PBEsol predicts that anatase titanium dioxide (biaxially strained by -0.5% in the (110) plane) has a theoretical Eg of 2.06 eV. In the lab, unstrained TiO2 (anatase, I41/amd) shows a band gap of 3.2 eV.
GFN1-xTB (tight binding) predicts that Si5Ge4Sn (R3m, No. 160) (under 2 GPa pressure) has a theoretical Eg of 0.00 eV.
r2SCAN predicts that vanadium carbide (P-6m2, No. 187) (remark: doubtful: it includes the strain energy of another functional's geometry) has a total energy with respect to the NaCl-type structure of 403.3 meV/atom.
GW (G0W0 from PBE) predicts that HfSiO4 (P21/c) has a theoretical Eg of 4.85 eV. Experiment gives HfSiO4 (amorphous) a band gap of 6.0 eV.
PBEsol gives Zn6SeTe5 (P3m1, No. 156) (uniaxial [1-100] strain of +1%) an electron effective mass of 0.11 mₑ.
vdW-DF gives boron nitride (P-6m2, No. 187) (biaxially strained by +4.5% in the (0001) plane) a total energy per atom referenced to zero strain of 106.9 meV/atom and an average in-plane stress (tensile positive) of 36.14 GPa.
SCAN predicts that TaMo3CN (Cm) has a DOS within ~0.2 eV of EF of 0.522 states/eV per atom.
GW (G0W0 from PBE) predicts that alpha-germanium telluride (R3m, No. 160) (biaxially strained by +1.5% in the (0001) plane) has a theoretical direct gap Eg,dir of 0.623 eV.
PBEsol predicts that SiCO4 (P2, No. 3) has a K0 of 105 GPa.
MACE-MPA-0 (machine-learned potential) predicts that the lanthanum tin tantalum oxide LaSn2TaO6 (C2/m, No. 12) has an average volume per atom of 15.9 Å³ per atom.
PET-OMat-S (machine-learned potential) predicts that PtGa4 (Fmmm) (remark: doubtful: it relaxed to a cell whose proportions differ from the given one's by over 8%) has a formation enthalpy of -0.30 eV atom⁻¹.
PET-MAD-S 1.6 (machine-learned potential) predicts that technetium mononitride (Pm-3m, No. 221) has an E − E(NiAs-type) of -116.5 meV/atom.